Calculated properties

Sc$_{4}$Sb$_{3}$S (Cmmm, No. 65) by DFT-PBEsol => density of states within about 0.4 eV of the Fermi level 0.366 states/eV per atom, shear modulus (Hill average) 44.27 GPa, Young's modulus (Hill average) 111.6 GPa, Poisson's ratio (Hill average) 0.260, longitudinal speed of sound in a polycrystal 5.074 km/s, transverse speed of sound in a polycrystal 2.889 km/s
ScCoP (Pnma, No. 62) by DFT-PBEsol => density of states within about 0.4 eV of the Fermi level 0.686 states/eV per atom
CdI2-type PdTe$_{2}$, Cu$_{\mathrm{Pd}}$ defect, 1/9 substitution by optB88-vdW => density of states within about 0.4 eV of the Fermi level 0.499 states/eV per atom
La$_{3}$PtSi$_{3}$ (P$\bar{1}$, No. 2), neutral V$_{\mathrm{Si}}$ defect (next to 2 Si), 28-site supercell by DFT-PBEsol => density of states within about 0.4 eV of the Fermi level 0.799 states/eV per atom
Ba2Ag3In4Ga (C222), Mg substituting for In (site 3 of 3), 1 in 12 by DFT-r2SCAN => density of states within about 0.4 eV of the Fermi level 0.512 states/eV per atom
Ni$_{3}$Cu$_{3}$Sn$_{2}$ (Pmmm, No. 47), Au$_{\mathrm{Cu}}$ defect (next to 2 Cu, 6 Ni and 4 Sn), 1/12 substitution by SOGGA => density of states within about 0.4 eV of the Fermi level 0.536 states/eV per atom
TiNb$_{3}$Co$_{4}$Cu$_{2}$ (Amm2, No. 38) by DFT-HSE06 => density of states within about 0.4 eV of the Fermi level 0.533 states/eV per atom
Ge$_{4}$Si$_{11}$C (Cm, No. 8) by DFT-HSE06 => density of states within about 0.4 eV of the Fermi level 0.025 states/eV per atom
Sr$_{6}$RhPt (P$\bar{3}$1c, No. 163), neutral Pt$_{\mathrm{i}}$ defect, 32-site supercell by optB88-vdW => density of states within about 0.4 eV of the Fermi level 0.531 states/eV per atom
NiAl$_{2}$O$_{4}$ (I4$_{1}$/amd, No. 141) by WC => density of states within about 0.4 eV of the Fermi level 0.432 states/eV per atom, spin polarisation near the Fermi level -99.98 %, largest spin moment on one atom 1.591 μB
Pd5Se2 (P-1), P substituting for Se, 1 in 8 by r²SCAN+SOC => density of states within about 0.4 eV of the Fermi level 0.554 states/eV per atom
Ti$_{2}$Al$_{5}$ (I4/mmm, No. 139), neutral Al$_{\mathrm{Ti}}$ defect, 35-site supercell by DFT-PBEsol => density of states within about 0.4 eV of the Fermi level 0.650 states/eV per atom
Au$_{5}$Ag$_{2}$Al (Pbam, No. 55) by DFT-HSE06 => density of states within about 0.4 eV of the Fermi level 0.212 states/eV per atom
HfTaSnSe6 (P3m1), Al substituting for Sn, 1 in 4 by rev-vdW-DF2 => density of states within about 0.4 eV of the Fermi level 0.339 states/eV per atom
La2AlGe2 (P4/mbm) by DFT (LDA) => density of states within about 0.4 eV of the Fermi level 0.456 states/eV per atom
A15 Nb$_{3}$Pt, Mo$_{\mathrm{Pt}}$ defect, 1/8 substitution by HSE12s => density of states within about 0.4 eV of the Fermi level 0.778 states/eV per atom